Within PET-OMat-S (machine-learned potential), monoclinic Cd2Ge2AsP3 (space group C2, monoclinic) is found to have a volume of 23.9 Å³/atom. Within r²SCAN, tetragonal HfSnO4 (space group I41/amd, tetragonal) is found to have a static permittivity of 28.4. NbFeIr6 (space group P-6m2) was studied in PET-OMat-S (machine-learned potential) (remark: not the ground state), where its energy of formation equals -0.29 eV/atom. tetragonal BaCoCu2O4 (space group P4/mmm, tetragonal) was studied in GGA-PBEsol, where its bulk modulus equals 81 GPa. cubic CsAsN2 (space group Fd-3m, cubic) was studied in GGA-PBEsol, where its lowest optical phonon at the zone centre (negative if imaginary) equals -230.5 cm⁻¹. orthorhombic Mg2Ga2PN (space group Imma, orthorhombic) was studied in BEEF-vdW, where its energy of formation equals -0.30 eV/atom. Within r²SCAN, tetragonal ordered ZnS0.75Se0.25 (space group P-4m2, tetragonal) is found to have a static permittivity of 8.8. Within HSE, tetragonal BaV2P2 (space group I4/mmm, tetragonal) is found to have a density of states within about 0.2 eV of the Fermi level of 0.429 states/eV per atom. trigonal Ge6SSeTe4 (space group P3m1, trigonal) (-3% biaxial strain parallel to (0001), zero out-of-plane strain) was studied in r2SCAN+rVV10, where its energy relative to the unstrained cell equals 19.54 meV/atom and its mean in-plane stress, positive in tension equals -4.178 GPa. Within r²SCAN, tetragonal Pd4AuCu (space group P4/mmm, tetragonal) is found to have a resistivity times mean free path, ρλ (along c) of 9.552 10⁻¹⁶ Ω m². Within r2SCAN+rVV10, rhombohedral NaLaLi2Cl6 (space group R3, rhombohedral) is found to have a volume of 23.2 Å³/atom. Within PET-OMat-S (machine-learned potential), orthorhombic Sn4PbS2Se3 (space group Imm2, orthorhombic) (P = 1 GPa) is found to have a lowest optical phonon at the zone centre (negative if imaginary) of -71.31 cm⁻¹. Within r2SCAN+D3(BJ), monoclinic Li2Ba2ZrS5 (space group C2/m, monoclinic) (+1% biaxial strain parallel to (001)) (remark: without LO-TO splitting) is found to have a top optical phonon of 469 cm-1. orthorhombic Ba2Au4ZnGaIn2 (space group C222, orthorhombic) (-1% biaxial strain parallel to (001)) was studied in GGA-PBEsol, where its density of states within about 0.2 eV of the Fermi level equals 0.550 states/eV per atom, its energy relative to the unstrained cell equals 0.497 meV/atom and its mean in-plane stress, positive in tension equals -0.439 GPa. tetragonal ordered Cd0.5Zn0.5Se (space group P-4m2, tetragonal) (-2% biaxial strain parallel to (001)) was studied in GGA-PBEsol, where its lowest optical phonon at the zone centre (negative if imaginary) equals 48.53 cm⁻¹. Within MACE-MPA-0 (machine-learned potential), rhombohedral B5Bi2As2Sb (space group R3m, rhombohedral) (+1% biaxial strain parallel to (0001)) is found to have an energy relative to the unstrained cell of 2.032 meV/atom and a mean in-plane stress, positive in tension of 1.850 GPa.